{"compound": "scandium indium oxide ScInO3", "space_group": "P63/mmc, No. 194", "method": "the learned potential PET-MAD, at its own relaxed structure and not DFT's", "mean atomic volume of the MLFF-optimized structure [A^3/atom]": 12.78, "E_f (MLIP energies, MLIP-relaxed geometries) [eV atom⁻¹]": -2.782, "formation energy with respect to competing phases, with relaxations and energies from the same ML interatomic potential [meV/atom]": 84}
{"compound": "calcium copper nitride Ca5CuN7", "space_group": "Pmmm, No. 47", "method": "the learned potential PET-MAD, at its own relaxed structure and not DFT's", "mean atomic volume of the MLFF-optimized structure [A^3/atom]": 15.01, "E_f (MLIP energies, MLIP-relaxed geometries) [eV atom⁻¹]": -0.640, "formation energy with respect to competing phases, with relaxations and energies from the same ML interatomic potential [meV/atom]": 60}